Calculated properties

one B atom filling a single Ta vacancy 1.3 Å beneath the Al-terminated (110) facet of Al3Ta (B does not stay on-site when relaxed) was studied in BEEF-vdW on rescaled rev-vdW-DF2 geometries (remark: the same calculation in rev-vdW-DF2 missed its lab check on pure metals), where its B-on-Ta defect formation energy E_f (chemical potentials: gas-phase BH3 − 3/2 H2 for B, elemental solid for Ta) equals 2.32 eV and its energy of the impurity at this site relative to the same kind of site 4.0 Å deep (negative means more stable here) equals -0.07 eV. magnesium-doped wurtzite ZnO (66.7% of cation sites) ((0001) layer biaxially strained by +2%, one Mg32Zn16O48 quasirandom cell, no configurational averaging) was studied in LDA (remark: not checked against measurements), where its κ⊥ (static, perpendicular to c, fixed strain) equals 6.49 and its static dielectric constant along c at fixed strain equals 8.70. the gas-phase electron-impact dissociative ionization Ga(NH2) + e⁻ → Ga⁺ + NH2 + 2e⁻ was studied in B2GP-PLYP-D3(BJ)//ωB97X-D3(BJ) (remark: not checked against measurements), where its thermodynamic threshold energy at 0 K equals 9.63 eV. Within ωB97X-D3(BJ), gaseous NiI(NH2) (name: amidoiodonickel) is found to have a vibrational zero-point energy of 0.685 eV, a harmonic frequency of the softest vibrational mode of 76 1/cm and an ω_max (harmonic) of 3657 1/cm. 1L-MoS2 on polar 1L-Al2Se3 (α-In2Se3 type) (2×2 overlayer on a (√3×√3)R30° polar substrate strained to fit, tetrahedral side up, substrate P↑ (toward MoS2)) was studied in r2SCAN+rVV10 (remark: not checked against measurements), where its valence band maximum relative to the vacuum above (at 0.29 of the way from Γ to K in the supercell's folded zone) equals -4.743 eV, its proportion of the valence-band-edge state localised in layer 1 from the bottom equals 100 %, its proportion of the valence-band-edge state localised in layer 2 from the bottom equals 0.00 %, its conduction band minimum relative to the vacuum above (at K in the supercell's folded zone) equals -4.383 eV, its layer-projected weight of the conduction band minimum (CBM) on layer 1 from the bottom equals 0.00 % and its layer-projected weight of the conduction band minimum (CBM) on layer 2 from the bottom equals 100 %. CHCHCCHCH* → CHCHCCH* + CH* on Mo(110) was studied in r2SCAN+rVV10//rev-vdW-DF2 (remark: the same calculation in rev-vdW-DF2 missed its lab check), where its activation barrier relative to the adsorbed reactant equals 0.51 eV. A Zn atom (bonded to 4 O; to 5 O without the defect; 2.42 Å from the defect) at an O vacancy (charge 0; the missing O was bonded to 2 In and 2 Zn; nearest metals In at 1.8 Å, In at 2.2 Å, Zn at 2.4 Å, Zn at 3.0 Å and Zn at 3.4 Å) in amorphous In-Ga-Zn oxide (In:Ga:Zn = 1:1:4) was studied in LAK on r2SCAN geometries (remark: such values missed their lab check; a learned potential made the glass; it may ionize in a larger cell; the sign means little, as η is near 1), where its C_Q(⁶⁷Zn) equals -14.0 MHz. Within scalar-relativistic r2SCAN, an isolated pair of neutral C and Cu atoms (lowest electronic state found) is found to have a HOMO energy at 0.9 Å of -5.62 eV, a HOMO energy at 1 Å of -5.61 eV, a HOMO energy at 1.1 Å of -5.57 eV, a HOMO energy at 1.2 Å of -5.49 eV, a HOMO energy at 1.3 Å of -5.41 eV and a HOMO energy at 1.4 Å of -5.32 eV.